DFT results

crystal; system; functional; remark; result
an isolated pair of neutral Al and Rh atoms; lowest electronic state found, head-on collision, by centre-of-mass energy; scalar-relativistic PBE0; not checked against measurements; "minimum internuclear distance at a collision energy of 1 eV 1.649 angstrom; minimum internuclear distance at a collision energy of 3 eV 1.575 angstrom; minimum internuclear distance at a collision energy of 10 eV 1.423 angstrom; minimum internuclear distance at a collision energy of 30 eV 1.229 angstrom; minimum internuclear distance at a collision energy of 100 eV 0.988 angstrom; minimum internuclear distance at a collision energy of 300 eV 0.750 angstrom"
gas-phase reaction Co(Me-amd)3 + H2O → Co(OH)(Me-amd)2 + HMe-amd; Me-amd: N,N'-dimethylacetamidinato; PBE0-D3(BJ); -; "imaginary frequency of the transition state (absolute value) 112 cm⁻¹; dTS(O-H), breaking bond 1.006 angstrom; dTS(Co-N), breaking bond 2.794 angstrom; forming N-H bond length in the transition state 1.641 angstrom; forming Co-O bond length in the transition state 2.890 angstrom"
pyrrole adsorbed on α-quartz SiO2(0001) with 9.7 geminal silanols per nm²; associative (non-dissociative) adsorption at 0.70 nm⁻²; r2SCAN+rVV10; -; "slab deformation energy 0.27 eV; adsorbate deformation energy 0.01 eV; interaction energy between the deformed adsorbate and the deformed surface -0.79 eV; nonlocal correlation contribution to the adsorption energy (dispersion) -0.22 eV"
amorphous InGaZnO4; "Ga atom (bonded to 5 O; 3.43 Å from the defect) at interstitial H (charge -1; as a hydroxyl; nearest metals Zn at 2.4 Å, Zn at 2.5 Å, In at 2.6 Å, Zn at 3.0 Å and Ga at 3.4 Å)"; HSE06 on r2SCAN geometries; "such values missed their lab check; a learned potential made the glass; metals trap two of the electrons, and in HSE06 such forms are almost never as stable as charge +1; the sign means little, as η is near 1"; C_Q (e²qQ/h) of ⁷¹Ga 9.5 MHz
Ru(CO)2(ads) on Ru(0001); -; rev-vdW-DF2; this method missed its lab check; energy of formation from Ru(s), CH4(g), H2O(g) and H2(g) 2.80 eV
homogeneous gas-phase protolytic reaction between Rh(CH2CHCH2)(CO)2 and HCl producing RhCl(CO)2 and CH3CHCH2; -; r2SCAN-D4//ωB97X-D3(BJ); the same calculation in ωB97M-V missed its lab check on transition metals' reaction enthalpies; molar reaction enthalpy ΔrH at T = 298 K 29.8 kJ/mol
ZnO; point defect Sc_Zn; DD-RSH-CAM; "a further charge may be stable; this method missed its lab check"; "maximum stable charge state, q_max 1 e; lowest stable defect charge state 0.00 e"
TaN(001)/a-HfO2/TaN(001) sandwich structure; int. 1; r2SCAN; "one small model of the interface; the same calculation in HSE06 failed its lab check on electron barriers"; valence band offset between the electrode Fermi level and the oxide VBM 3.52 eV
unsupported (010) nanosheet comprising 6 cationic layers of orthorhombic Pca21-Hf0.5Zr0.5O2; polar axis: c, ordering: alternate Hf and Zr planes, adsorbate loading per face: 1 NH3 per 27 Å²; r2SCAN+rVV10; not checked against measurements; "E_surf (mean of both faces, relative to the crystal and free NH3 at 0 K) 1.2 J/m²; energy above the monoclinic bulk (space group P21/c), with NH3 referenced to the free molecule at 0 K 363.8 meV per cation; relative energy of the parent bulk polymorph, referenced to bulk monoclinic P21/c 38.7 meV per cation; ΔE per adsorbed NH3 with respect to the clean film (negative when adsorption is favored) -1.699 eV"
charge-compensated Y/Ce co-doped polar orthorhombic HfO2 (Pca2_1) with Y on 12.5% and Ce on 6.25% of cation sites and vacancies on 3.12% of O sites; zero stress, single Hf26Y4Ce2O62 SQS, single domain, axis 1 ∥ long axis, axis 3 ∥ P (fluorite reference); HSE06; "not checked against measurements; the polar phase is strongly distorted"; "e33 -0.47 C m⁻²; e31 -0.01 C m⁻²; e32 -0.64 C m⁻²; e15 0.12 C m⁻²; e24 0.58 C m⁻²"
three-pulse thermal ALD process for Al3Ta with TaBr5 first, Al(CH3)3 second and H2 third on Al-terminated Al3Ta(110); doses: 10 Pa for 2 s then 100 Pa for 10 s then 100 Pa for 10 s, with 5 s purges; a mean-field microkinetic model on rev-vdW-DF2 (worse than guessing on published processes); "this model missed its lab check; saturation is unsure, as dense layers rebuild the surface; no growth of Al3Ta, with solid C favoured; that may be false, as this functional puts deposition too far uphill"; "net growth per cycle (GPC) of Al at 300 °C 0.00 atoms/nm²; net growth per cycle (GPC) of Ta at 300 °C 0.038 atoms/nm²"
GaN(0001) with an overlayer of HfO2; "Hf atom (bonded to 7 O at 2.07 to 2.26 Å; 5.2 Å into the amorphous HfO2 from the interface at the N face (000-1) of GaN) in a stack"; HSE06 ΔSCF; "atoms' shifts narrowly missed their lab check; one small model of the interface; the frozen core made Hf's shifts 21% too large in test molecules"; Hf 4f BE shift (reference: mean peak position inside the amorphous HfO2 film) 0.13 eV
Si0.5Ge0.5(100), with OH on each dimer's Si and H on its Ge, on alternate sides of the row; "band of the bend of GeH bonded to three Si (mixed with the bend of GeH bonded to two Ge and Si; 2 modes per cell), supercell cross-section 1.2 nm²"; rev-vdW-DF2; one random arrangement of the alloy; harmonic band position averaged over modes with intensities as weights 536 cm⁻¹
the reaction N2* → 2 N* on Co/Si-terminated CoSi2(110); -; harmonic transition-state theory on optB88-vdW//rev-vdW-DF2; "the same calculation in rev-vdW-DF2 missed its lab check on barriers; a much lower path may exist"; "log10 kf(200 °C) in s⁻¹ -7.1; log10 kf(300 °C) in s⁻¹ -3.8; log10 kf(400 °C) in s⁻¹ -1.5; log10 kb (s⁻¹ per site, unit coverages) at 300 °C -4.4; base-10 logarithm of the reactive sticking coefficient at 300 °C -13.7"
β-Si3N4; nearest-neighbor H_i–v_N pair, lowest-energy configuration for each charge state; DD-r2SCAN; not checked against measurements; "defect relaxation volume in charge state +2 at EF = E_VBM 3.0 Å3; ΔV_rel (q = +2, EF = EC) 7.5 Å3; sensitivity of the defect formation energy to biaxial tensile strain in the (001) plane, charge state +2, electron chemical potential at the VBM -157 meV/%; strain derivative of the defect formation energy for uniaxial stress along [100] (tensile strain positive), charge state +2, EF at the VBM, minimum over defect orientations -59 meV/%; formation energy change per unit tensile strain under [100] uniaxial stress, highest value over orientations, q = +2, EF at the valence band maximum -18 meV/%"
gas-phase reaction AsH2(OtBu) → AsH2(OH) + Me2C=CH2; -; ωB97M(2)//PBE0-D3(BJ); not checked against measurements; single-step enthalpy barrier at 298 K 233.8 kJ/mol